DFT results

ordered MoSe<sub>1.25</sub>Te<sub>0.75</sub> [Pm, #6], -1.5% equibiaxial strain in (001), other strain components zero / SevenNet-0+D3(BJ) (machine-learned potential) / energy relative to the unstrained structure 5.907 meV per atom / avg. in-plane stress (+ = tension) -2.952 GPa
In2AlGaAsSb3 [Amm2], +3.6% shear strain between [001] and [010] / DFT-LDA / energy relative to the unstrained structure 4.095 meV per atom / shear stress τ 1.216 GPa